Q: What does ωB97M-V//r2SCAN+rVV10 give for (cyclopentadienyl)tris(dimethylamido)hafnium adsorbed on a full inhibitor layer of 1,2,4-triazole (bound by triazole + OH* → C2H2N3* + H2O; 3.4 per nm²) on amorphous SiO2 surface bearing 4.1 OH groups per nm² (1.45 nm² cell) (remark: not checked against measurements; one patch of a glass that a learned potential made; the slab has a lower form)?
A: The molecular adsorption energy (negative if bound) is -1.03 eV.

Q: What does r2SCAN+rVV10 give for (cyclopentadienyl)tris(dimethylamido)hafnium adsorbed on clean tungsten (110) surface (1.13 nm² cell) (remark: crowded by its periodic images; the adsorbed molecule has a nearly broken bond)?
A: The molecular adsorption energy (negative if bound) is -4.16 eV.